The (001) surface of Cs2VF4 (I4/mmm) (21.9 Å film) was studied in DFT-PBEsol (remark: not the ground state), where its work function Φ equals 1.33 eV. Within DFT-r2SCAN, the CaIrNiP2(100) surface (I-4m2) (5.9 Å film) is found to have a work function Φ of 3.98 eV. Within DFT-PBEsol, the Ta10W(001) surface (C2/m) (18.5 Å film) is found to have a work function Φ of 3.98 eV. Within DFT-r2SCAN, the Ir8Pt(100) surface (I4/mmm) (8.1 Å film) is found to have a work function Φ of 4.90 eV.